Calculations on the neutral point defect V_Bi in BiY4Te3 [Cmmm] (32-atom supercell) with PBEsol yield a density of states within about 0.4 eV of the Fermi level of 0.558 states/eV per atom. Calculations on a (100) slab of AlZnLa [C2/m] (7.6 Å thick layer) with HSE06 yield a density of states within about 0.2 eV of the Fermi level of 0.564 states/eV per atom. With r2SCAN, we obtain for Ti2HfScSb2 [I4mm] a volume of 20.5 Å³/atom. With OFR2, we obtain for ordered BeGe0.5Si0.5P2 [I-4] a mean electron effective mass of 0.34 m_e. Calculations on a (010) slab of In2TeMoO8 [Cmmm] (10.4 Å thick layer) with mBEEF (remark: doubtful) yield a work function of 5.72 eV. With PBEsol, we obtain for Pd4LaGe2 [P42/mnm] an elastic constant C33 of 210.4 GPa, an elastic constant C44 of 69.68 GPa, a Poisson's ratio (Hill average) of 0.342, a longitudinal speed of sound in a polycrystal of 4.695 km/s, a transverse speed of sound in a polycrystal of 2.303 km/s and an elastic Debye temperature of 298.1 K. With r²SCAN+rVV10, we obtain for Fe substituting for Ge in chalcopyrite CdGeP2 [I-42d] (1 in 8) a substitution energy of 1.36 eV. With PBEsol, we obtain for the neutral point defect V_Rh (5-fold site) in Rh6BaGe4 [P-6m2] (33-atom supercell) a density of states within about 0.4 eV of the Fermi level of 0.414 states/eV per atom. Calculations on HgZn2S3 [Cmc21] with HSE06 yield a volume of 21.7 Å³/atom. Calculations on Al3Zn [C2/m] with r2SCAN yield a lattice constant a of 4.883 Å, a lattice constant b of 2.815 Å and a lattice constant c of 9.211 Å. Calculations on Zr2Ge [P4/nmm] with r2SCAN yield a volume of 20.2 Å³/atom. With HSE06, we obtain for Nb substituting for Ru in B2 TiRu [Pm-3m] (12.5% Nb) a density of states within about 0.4 eV of the Fermi level of 0.495 states/eV per atom.